Simulation summary

PBE+D3 predicts that the Cd₂HgSSe₂ (100) surface (space group Imm2, No. 44) (6.4 Å film) (remark: doubtful: it includes the strain energy of another functional's geometry) has a surface energy of 0.47 J/m2.
PBEsol gives the Ruddlesden-Popper Ba₂PbO₄ (001) surface (space group I4/mmm, No. 139) (6.6 Å film) a surface energy of 0.60 J/m2.
PBEsol gives the anatase-type IrO₂ (001) surface (9.6 Å film) a surface energy of 1.48 J/m2.
PET-OMAD-S (machine-learned potential) gives the Pt₂Si₃ (0001) surface (space group P6₃/mmc, No. 194) (6.0 Å film) a surface energy of 1.30 J/m2.